First-principles data

| formula | symmetry | theory | result | expt. |
|---|---|---|---|---|
| rock-salt tin monotelluride | - | revPBE+D3 | C33 147 GPa; C44 15.4 GPa; C66 15.4 GPa | C44 = 11.33 GPa (rock salt, 300 K) |
| HoRh | Pm-3m | revPBE+D3 | formation energy -0.87 eV per atom | formation enthalpy = -0.904 eV/atom (298 K, high temperature calorimetry) |